First-principles data

| compound | case | theory | remark | metastable transition level above valence band (+1/0) [eV] |
|---|---|---|---|---|
| rhombohedral AlLaO₃ | Mg–N defect pair (Mg_Al–N_O) | r2SCAN meta-GGA | Mg_Al–N_O(+1) is lower with its parts further apart; Mg_Al–N_O(0) is lower with its parts further apart | 0.62 |